InGaZnO4 in the R3m structure with 11.1% Tl occupancy of the Ga positions (dopant density 1.4×10²¹ cm⁻³), Ga/Zn layer-ordered crystal, periodic neutral dopants, pristine r2SCAN cell, no SOC by HSE06 on r2SCAN geometries (remark: not checked against measurements) -> dopant-induced VB edge shift (host-core reference) 0.027 eV, fraction of spectral weight preserved at the valence band edge 95 %, VBM weight on Tl 0.2 %, energy shift of the bottom of the conduction band on doping, with the cores of the host atoms lined up -0.172 eV, spectral weight retained by the conduction band edge 97 %, Tl contribution to the conduction band minimum 8.7 %
diamond cubic silicon [Fd-3m], substitutional Ta, net magnetization 0 μB (q = +1), 1 μB (q = 0) by DFT-r2SCAN (remark: one vibration describes it poorly; such values missed their lab check) -> Huang–Rhys factor S for relaxation in charge state +1 from the geometry of charge state 0 8.8, effective mode energy in charge state +1, one-dimensional +1/0 configuration coordinate 12 meV, Huang–Rhys factor S for relaxation in charge state 0 from the geometry of charge state +1 41, effective mode energy in charge state 0, one-dimensional +1/0 configuration coordinate 11 meV, emission FWHM at 0 K for electron capture in charge state +1 0.03 eV
hexagonal gallium nitride, Ru interstitial, net magnetization 0 μB (q = +2), 1 μB (q = +1) by DFT-r2SCAN (remark: one charge is never the lowest (negative U); such barriers missed their lab check, and real ones can be far lower) -> classical barrier for hole capture at charge state +1 (configuration-coordinate diagram) 0.40 eV
RuAl [Pm-3m], free-standing 0.98 nm diameter [110] nanowire, 24 atoms per repeat, as Al12Ru12 by PBEsol on rescaled r2SCAN geometries -> maximum magnetic moment per atomic site 0.61 Bohr magnetons, algebraically smallest magnetic moment on any atom (largest moment defined as positive) -0.01 Bohr magnetons, sum of local magnetic moments per 24-atom cell 3.78 Bohr magnetons
RuTi [Pm-3m], Al on Ru's site, rich limits set by the pure elements or spontaneous vacancies, ignoring other compounds by optB86b-vdW on r2SCAN geometries (remark: not checked against measurements) -> dissolution energy of Al from bulk Al (Ru-rich) 0.98 eV, dissolution energy of Al from bulk Al (Ti-rich) -0.55 eV
gaseous BCl2(NMe3), name: dichloro(trimethylamine)boron by binary-encounter-Bethe (BEB) theory on Hartree-Fock orbitals with an ωB97M-V threshold (remark: not checked against measurements) -> electron-impact ionisation rate coefficient for Maxwellian electrons at kT = 2 eV 1.1e-15 m³/s, electron-impact ionisation rate coefficient for Maxwellian electrons at kT = 3 eV 5.6e-15 m³/s, electron-impact ionisation rate coefficient for Maxwellian electrons at kT = 5 eV 2.8e-14 m³/s, electron-impact ionisation rate coefficient for Maxwellian electrons at kT = 10 eV 1.3e-13 m³/s
zincblende Si0.5Ge0.5, germanium–silicon divacancy, ordered alloy, lowest-energy configuration for each charge state by DFT-HSE06 (remark: the spin is unsure; not checked against measurements) -> minimum principal component of the elastic dipole tensor, charge state -2, Fermi level at the valence band maximum (positive for expansion) -16.7 eV, intermediate principal double-force moment of the defect (elastic dipole, positive = expansive), charge -2, Fermi level at the top of the valence band -16.7 eV, maximum principal elastic dipole, charge -2, E_F − E_VBM = 0 (positive for expansion) -9.8 eV
hydroxylated monoclinic ZrO2 (-111) surface with a bridging OH density of 4.5 nm⁻², reaction O-H* + HfCp2Cl2 → O-Hf(C5H5)Cl2* + CpH (HfCp2Cl2 = dichlorobis(cyclopentadienyl)hafnium), surface cell area 1.33 nm² by HSE06-D3(BJ)//r2SCAN+rVV10 (remark: not checked against measurements; other bonds change too; the gaseous product is hardly bound there) -> reaction energy with the products still adsorbed, referenced to the separated reactants -1.29 eV